When an O atom (neighbours Ga at 1.85 Å (which has 5 O), Zn at 1.97 Å (5 O), Zn at 1.98 Å (5 O); 2.31 Å from the defect) with the most spin in its sphere at interstitial H (charge 0; as H on metal; nearest metals Zn at 1.8 Å, Zn at 1.8 Å, Zn at 2.8 Å, Ga at 3.1 Å and Ga at 3.1 Å) in InGaZnO4 in a low-density amorphous state at 5.53 g/cm³ is calculated with LAK on r²SCAN geometries (remark: a learned potential made the glass; the structure isn't a minimum in HSE06; this form is never the stable one in HSE06), the ¹⁷O a_iso is -49.0 MHz, the principal value of A(¹⁷O) with the smallest magnitude is -11.0 MHz, the ¹⁷O HFC tensor principal value of intermediate magnitude is -12.0 MHz and the largest-magnitude principal value of the ¹⁷O hyperfine tensor is -123 MHz. When the Σ21 (541)[-111] symmetric tilt grain boundary in bcc Nb is calculated with DFT (PBEsol) (remark: not checked against measurements; may depend on the cell's size), the work of separation, W_sep is 3.97 J/m^2. We ran r²SCAN on r²SCAN+rVV10 geometries on a Si atom (in a molecule with no bond to the surface; bonded to 2 H and 2 N) of intact adsorbed SiH2(NHtBu)2 on OH-terminated α-cristobalite SiO2(101) bearing 4.9 single Si–OH groups per square nanometer (surface concentration Γ = 0.61 nm⁻²) and found that its Si Bader charge (ground state) is 2.85 e, its Bader charge on Si in the core-hole state, including the charge of the hole is 2.38 e and its change in adsorbate Bader electron population from the ground state to the core-hole state (overestimates electron transfer) is 0.09. When Mo (molybdenum) (Im-3m, no. 229) (under hydrostatic tension) is calculated with DFT (r2SCAN), the strain energy at 0.8% mean linear strain is 7.4 meV atom⁻¹, the strain energy at 2% mean linear strain is 44.6 meV atom⁻¹ and the strain energy at 4% mean linear strain is 168.1 meV atom⁻¹. We ran LDA on r²SCAN+rVV10 geometries on a short-circuited RuO2(101)/P4mm-PbZr0.5Ti0.5O3(001)/RuO2(101) heterostructure with O-terminated RuO2 at both interfaces (11 cation planes thick, ending in PbO, ordered alloy, rutile RuO2 strained to fit the film, single domain) (remark: the same calculation in r2SCAN+rVV10 missed its lab check; the electrode is strained by up to 5.5%; an interface reacted; includes any change in the interface's bonding) and found that its change in the interfacial barrier E_C − E_F on ferroelectric switching (P away from minus toward the electrode) is 0.74 eV. We ran B2GP-PLYP-D3(BJ)//ωB97X-D3(BJ) on the gas-phase dissociative electron attachment e⁻ + MnCl(CO)3 → MnCl(CO)2⁻ + CO (remark: not checked against measurements; the double hybrid and the other functionals disagree; a ground state's spin is unsure) and found that its 0 K thermochemical limit for the reaction is 0.25 eV. We ran transition-state theory on RPBE with r²SCAN+rVV10's prefactor on an individual Cu ad-atom on Cu(100) whose topmost layer has one in four atoms replaced by Ga (remark: not checked against measurements; the added element's arrangement is assumed; the prefactor is assumed, and may be tenfold off) and found that its k_ex per path, adatom ↔ surface atom (T = 25 °C) is 120000 s⁻¹, its k_ex per path, adatom ↔ surface atom (T = 100 °C) is 3.7e+06 s⁻¹, its k_ex per path, adatom ↔ surface atom (T = 250 °C) is 1.9e+08 s⁻¹ and its k_ex per path, adatom ↔ surface atom (T = 400 °C) is 1.7e+09 s⁻¹. We ran PBEsol on r²SCAN geometries on Ru dissolved interstitially in amorphous silicon nitride SiN:H with 20% H (charge q = +3, E_F − E_VBM = E_g/2, mean of the per-cell minimum-energy sites) (remark: not checked against measurements; the glass is a bond-switching model; charge or spin leaves the guest in some cells; an electronic state is unsure; the guest binds to a flaw of the glass in some cells) and found that its formation energy with μ_Ru = E(bulk Ru) is 6.27 eV and its solution energy referenced to the isolated Ru atom is -1.50 eV. When an O atom (bonded to 3 Ga; 3.22 Å from the defect) at interstitial H (charge +1; as a hydroxyl; nearest metals Ga at 2.3 Å, Ga at 2.4 Å, Ga at 2.5 Å, Ga at 2.7 Å and Ga at 3.1 Å) in amorphous Ga2O3 is calculated with DFT (r2SCAN) (remark: such values missed their lab check; a learned potential made the glass), the electric quadrupole coupling constant C_Q of the O-17 nucleus is 7.12 MHz and the quadrupolar asymmetry is 0.19. When a single Ti_Si defect 4.5 Å beneath the Si-terminated IrSi(011) surface (crystal axes b, a, c in order of increasing length) is calculated with RPBE on rescaled rev-vdW-DF2 geometries (remark: the same calculation in rev-vdW-DF2 missed its lab check on pure metals; a whole plane shifted sideways, so it may depend on the slab's size), the substitution energy of Ti for Si relative to bulk Ti and bulk Si is 0.28 eV. We ran HSE06 ΔSCF on r²SCAN+rVV10 geometries on a surface Zn atom (bonded to 4 O; 1.2 Å below the adsorbate-free surface's top heavy atom; one of 3 alike) beside the adsorbed product of the step O-H* + WF6 → O-WF5* + HF on (0001)-oriented wurtzite-phase ZnO, surface-hydroxylated to 5.6 bridging OH groups/nm² (surface concentration Γ = 0.92 nm⁻²) (remark: its lab check passed, but had no case like this; the slab has an unscreened polarization field; the slab's own field lowers the top's lines by roughly 0.2 eV against the substrate's; the product may have lower forms) and found that its Zn 2p3/2 binding energy shift relative to the substrate peak is 0.63 eV. We ran a collision-limit estimate on PBE0-D3(BJ) on the gas-phase reaction YCp2(SH) → YCp2 + SH (remark: not checked against measurements) and found that its log₁₀ of the upper-bound high-pressure-limit rate coefficient in s⁻¹ at 200 °C is -27.8, its log₁₀ of the upper-bound high-pressure-limit rate coefficient in s⁻¹ at 300 °C is -19.9 and its log₁₀ of the upper-bound high-pressure-limit rate coefficient in s⁻¹ at 400 °C is -14.4.